We ran HSEsol on Cs5Te3 (I4/m) and found that its formation energy is -1.12 eV/atom.

When the (100) surface of TiW2Si6 (C222) is calculated with r2SCAN meta-GGA, the work function is 4.31 eV.

When orthorhombic Li2ZnCl4 (Pnma) is calculated with HSE06 hybrid DFT, the computed band gap is 6.27 eV.

We ran r2SCAN meta-GGA on the (102) surface plane of orthorhombic BaZn2As2 and found that its surface energy is 0.69 J/m2.

We ran r2SCAN meta-GGA on the (110) surface plane of full-Heusler Pd2HfIn and found that its work function is 4.24 eV.

We ran HSE06+D3 on brookite TiO2 (Pbca) and found that its computed band gap is 3.90 eV. In experiments on TiO2 (Pbca), the band gap is 3.3 eV (brookite, approximate value).

We ran Boltzmann equation in PET-OMat, on a structure that the potential relaxed and DFT didn't on cubic Gd3InO6 (Ia-3) (temperature: 300) (remark: without scattering by spins) and found that its lattice thermal conductivity along b at 300 K by the Boltzmann equation in a learned potential is 6.02 W/(m K) and its lattice thermal conductivity along c at 300 K by the Boltzmann equation in a learned potential is 6.02 W/(m K).

We ran HSE06+D3 on orthorhombic LaI2Br (Cmcm) and found that its volume is 34.9 Å³/atom.

We ran r2SCAN+rVV10 on monoclinic NdGaTe2 (P2_1/m) and found that its shear modulus is 36 GPa and its Young's modulus is 89 GPa.

When triclinic SrV2(AsO4)2F2 (P1) is calculated with r2SCAN+U, the shear modulus is 40 GPa and the Young's modulus is 99 GPa.

We ran r2SCAN meta-GGA on triclinic InI7 (P-1) and found that its electronic permittivity is 6.62.

When the (100) surface plane of tetragonal TlLa4Te3 (I4/mmm) is calculated with r2SCAN+rVV10, the work function is 3.09 eV.